{"formula": "monoclinic Ir2 Mg1 Y2", "sg": "C2/c", "xc": "r2SCAN", "states at the Fermi level per eV per atom of its element (Y 4d)": 0.39, "states at the Fermi level per eV per atom of its element (Ir 5d)": 0.27}
{"formula": "Ni2RhZn2", "sg": "C2/m", "xc": "r2SCAN", "states at the Fermi level per eV per atom of its element (Ni 3d)": 0.99, "states at the Fermi level per eV per atom of its element (Rh 4d)": 1.01, "states at the Fermi level per eV per atom of its element (Zn 3d)": 0.013}
{"formula": "Sc4IrAu3", "sg": "P4/mmm", "xc": "r2SCAN", "states at the Fermi level per eV per atom of its element (Sc 3d)": 0.68, "states at the Fermi level per eV per atom of its element (Ir 5d)": 0.67, "states at the Fermi level per eV per atom of its element (Au 5d)": 0.11}
{"formula": "hexagonal Al1 Ti2", "sg": "P6₃/mmc", "xc": "r2SCAN", "states at the Fermi level per eV per atom of its element (Ti 3d)": 1.33, "states at the Fermi level per eV per atom of its element (Al 3p)": 0.17}
{"formula": "tetragonal C1 N1 Ta2", "sg": "P4/mmm", "xc": "r2SCAN", "states at the Fermi level per eV per atom of its element (Ta 5d)": 0.54, "states at the Fermi level per eV per atom of its element (C 2p)": 0.15, "states at the Fermi level per eV per atom of its element (N 2p)": 0.14}
{"formula": "hexagonal Bi2 Pd1 Sr6", "sg": "P-62m", "xc": "r²SCAN+rVV10", "states at the Fermi level per eV per atom of its element (Sr 4d)": 0.37, "states at the Fermi level per eV per atom of its element (Pd 4d)": 0.061, "states at the Fermi level per eV per atom of its element (Bi 6s)": 0.007, "states at the Fermi level per eV per atom of its element (Bi 6p)": 0.12}
{"formula": "orthorhombic Ga1 Zr5", "sg": "Cmmm", "xc": "r2SCAN", "states at the Fermi level per eV per atom of its element (Zr 4d)": 1.17, "states at the Fermi level per eV per atom of its element (Ga 4s)": 0.018, "states at the Fermi level per eV per atom of its element (Ga 4p)": 0.25}
{"formula": "tetragonal Ru3 V2 W1", "sg": "P4/mmm", "xc": "r2SCAN", "states at the Fermi level per eV per atom of its element (V 3d)": 1.25, "states at the Fermi level per eV per atom of its element (W 5d)": 0.47, "states at the Fermi level per eV per atom of its element (Ru 4d)": 0.56}